{"compound": "Sr2MgSe3", "space_group": "Immm, No. 71", "system": "with the lattice vectors of Ca2MgSe3", "method": "WC", "strong-absorption onset (α = 10 μm⁻¹) [eV]": 2.856, "spectral reflectance at 589 nm [%]": 23.13, "n at 589 nm": 2.853, "extinction coefficient at 589 nm": 0.000, "n at 193 nm": 2.386, "extinction coefficient at 193 nm": 2.047}
{"compound": "BiCuO2", "space_group": "P63/mmc, No. 194", "method": "DFT (r2SCAN)", "strong-absorption onset (α = 10 μm⁻¹) [eV]": 2.335, "spectral reflectance at 589 nm [%]": 25.00, "n at 589 nm": 2.996, "extinction coefficient at 589 nm": 0.102, "n at 193 nm": 1.612, "extinction coefficient at 193 nm": 1.686}
{"compound": "Sn6SiO8", "space_group": "F-43m, No. 216", "method": "hybrid DFT (HSE06)", "strong-absorption onset (α = 10 μm⁻¹) [eV]": 3.782, "spectral reflectance at 589 nm [%]": 15.02, "n at 589 nm": 2.266, "extinction coefficient at 589 nm": 0.000, "n at 193 nm": 1.526, "extinction coefficient at 193 nm": 1.382}
{"compound": "Mg5CdO6", "space_group": "P-6m2", "system": "on the lattice of Mg5ZnO6", "method": "mBJ", "strong-absorption onset (α = 10 μm⁻¹) [eV]": 6.833, "spectral reflectance at 589 nm [%]": 5.183, "n at 589 nm": 1.590, "extinction coefficient at 589 nm": 0.000, "n at 193 nm": 1.710, "extinction coefficient at 193 nm": 0.131}
{"compound": "CaBiO2I", "space_group": "I4mm", "method": "DFT (r2SCAN)", "strong-absorption onset (α = 10 μm⁻¹) [eV]": 3.246, "spectral reflectance at 589 nm [%]": 17.46, "n at 589 nm": 2.436, "extinction coefficient at 589 nm": 0.000, "n at 193 nm": 2.373, "extinction coefficient at 193 nm": 1.781}
{"compound": "Rb2NaScCl6", "space_group": "Fm-3m, No. 225", "system": "with the lattice vectors of Rb2NaAlCl6", "method": "evGW0@r2SCAN", "strong-absorption onset (α = 10 μm⁻¹) [eV]": 8.391, "spectral reflectance at 589 nm [%]": 5.400, "n at 589 nm": 1.605, "extinction coefficient at 589 nm": 0.000, "n at 193 nm": 1.756, "extinction coefficient at 193 nm": 0.000}
{"compound": "SnZnSe2", "space_group": "Pmmn, No. 59", "method": "DFT (r2SCAN)", "remark": "doubtful", "strong-absorption onset (α = 10 μm⁻¹) [eV]": 1.411, "extinction coefficient at 589 nm": 2.070}
{"compound": "CaAg2Se2", "space_group": "I4/mmm", "method": "DFT (r2SCAN)", "strong-absorption onset (α = 10 μm⁻¹) [eV]": 1.857, "spectral reflectance at 589 nm [%]": 37.12, "n at 589 nm": 3.780, "extinction coefficient at 589 nm": 1.095, "n at 193 nm": 2.081, "extinction coefficient at 193 nm": 1.649}